TaSi2 (space group P6222), Co on Ta's site / RPBE (remark: not checked against measurements; it's magnetic in only some functionals) / formation energy relative to the most stable Co site in the extreme Ta-rich limit, where a native defect has zero formation energy 2.91 eV / formation energy relative to the most stable Co site in the extreme Si-rich limit, where a native defect has zero formation energy 0.00 eV / ΔE_f relative to the most stable Co site (midpoint chemical potentials) 0.09 eV
tetragonal moly disilicide (space group I4/mmm), Si-site Co (Co_Si) / RPBE (remark: not checked against measurements) / formation energy relative to the most stable Co site in the extreme Mo-rich limit, where a native defect has zero formation energy 0.00 eV / formation energy relative to the most stable Co site in the extreme Si-rich limit, where a native defect has zero formation energy 4.83 eV / ΔE_f relative to the most stable Co site (midpoint chemical potentials) 0.82 eV
Ni2Si (space group Pnma), Co on Ni's site, the 4c Ni site whose nearest neighbor is Si at 2.32 Å / RPBE (remark: not checked against measurements) / formation energy relative to the most stable Co site in the extreme Ni-rich limit, where a native defect has zero formation energy 0.07 eV / formation energy relative to the most stable Co site in the extreme Si-rich limit, where a native defect has zero formation energy 0.07 eV / ΔE_f relative to the most stable Co site (midpoint chemical potentials) 0.07 eV
orthorhombic titanium disilicide (space group Cmcm), Si-site Co (Co_Si), the 4c Si site whose nearest neighbor is Si at 2.51 Å / r2SCAN (remark: not checked against measurements; its electronic state is unsure) / formation energy relative to the most stable Co site in the extreme Ti-rich limit, where a native defect has zero formation energy 0.00 eV / formation energy relative to the most stable Co site in the extreme Si-rich limit, where a native defect has zero formation energy 0.86 eV / ΔE_f relative to the most stable Co site (midpoint chemical potentials) 0.00 eV
trigonal Ni₂Al₃ (space group P3̄m1), Al-site Co (Co_Al), the 2d Al site / r2SCAN (remark: not checked against measurements) / formation energy relative to the most stable Co site in the extreme Ni-rich limit, where a native defect has zero formation energy 1.80 eV / formation energy relative to the most stable Co site in the extreme Al-rich limit, where a native defect has zero formation energy 3.00 eV / ΔE_f relative to the most stable Co site (midpoint chemical potentials) 2.18 eV
TiSi (space group Pnma), Co on Si's site / PBEsol (remark: not checked against measurements; it's magnetic in only some functionals) / formation energy relative to the most stable Co site in the extreme Ti-rich limit, where a native defect has zero formation energy 0.00 eV / formation energy relative to the most stable Co site in the extreme Si-rich limit, where a native defect has zero formation energy 2.73 eV / ΔE_f relative to the most stable Co site (midpoint chemical potentials) 0.00 eV
tetragonal copper dialuminide (space group I4/mcm), Al-site Co (Co_Al) / r2SCAN (remark: not checked against measurements; it's magnetic in only some functionals) / formation energy relative to the most stable Co site in the extreme Cu-rich limit, where a native defect has zero formation energy 0.77 eV / formation energy relative to the most stable Co site in the extreme Al-rich limit, where a native defect has zero formation energy 2.11 eV / ΔE_f relative to the most stable Co site (midpoint chemical potentials) 1.44 eV
cubic nickel disilicide (space group Fm3̄m), Ni-site Co (Co_Ni) / RPBE (remark: not checked against measurements; the real crystal may never be dilute in its defects) / formation energy relative to the most stable Co site in the extreme Ni-rich limit, where a native defect has zero formation energy 0.00 eV / formation energy relative to the most stable Co site in the extreme Si-rich limit, where a native defect has zero formation energy 0.00 eV / ΔE_f relative to the most stable Co site (midpoint chemical potentials) 0.00 eV
orthorhombic nickel monosilicide (space group Pnma), Si-site Co (Co_Si) / PBEsol (remark: not checked against measurements) / formation energy relative to the most stable Co site in the extreme Ni-rich limit, where a native defect has zero formation energy 0.90 eV / formation energy relative to the most stable Co site in the extreme Si-rich limit, where a native defect has zero formation energy 5.03 eV / ΔE_f relative to the most stable Co site (midpoint chemical potentials) 2.97 eV
cubic rhodium aluminide (space group Pm3̄m), Rh-site Co (Co_Rh) / r2SCAN (remark: not checked against measurements; it's magnetic in only some functionals) / formation energy relative to the most stable Co site in the extreme Rh-rich limit, where a native defect has zero formation energy 1.05 eV / formation energy relative to the most stable Co site in the extreme Al-rich limit, where a native defect has zero formation energy 0.00 eV / ΔE_f relative to the most stable Co site (midpoint chemical potentials) 0.00 eV
hexagonal vanadium disilicide (space group P6₂22), vanadium-site Co (Co_V) / RPBE (remark: not checked against measurements) / formation energy relative to the most stable Co site in the extreme V-rich limit, where a native defect has zero formation energy 1.09 eV / formation energy relative to the most stable Co site in the extreme Si-rich limit, where a native defect has zero formation energy 0.00 eV / ΔE_f relative to the most stable Co site (midpoint chemical potentials) 0.00 eV
cubic ruthenium monosilicide (space group Pm3̄m), Ru-site Co (Co_Ru) / r2SCAN (remark: not checked against measurements; it's magnetic in only some functionals) / formation energy relative to the most stable Co site in the extreme Ru-rich limit, where a native defect has zero formation energy 0.00 eV / formation energy relative to the most stable Co site in the extreme Si-rich limit, where a native defect has zero formation energy 0.00 eV / ΔE_f relative to the most stable Co site (midpoint chemical potentials) 0.00 eV